Simulation summary

tetragonal AgCuAl3 (I4mm), neutral Ag monovacancy, 45-atom supercell, referenced to the pure elements by r2SCAN -> E_f 0.34 eV
MnAsS4, neutral As antisite on the S site (next to 1 As and 2 Mn) in a sheet, 36-atom supercell, referenced to the pure elements by PBEsol -> E_f 1.34 eV
orthorhombic CsRb2MgBr5 (Immm), neutral Br monovacancy (next to 2 Mg), 36-atom supercell, referenced to the pure elements by HSE06 -> E_f 3.95 eV
La2Ag3GaAl4 (P-4m2), neutral Al vacancy (site 3 of 3), 30-atom cell, from the pure elements by SCAN+rVV10 (remark: doubtful: it includes the strain energy of another functional's geometry) -> E_f 1.85 eV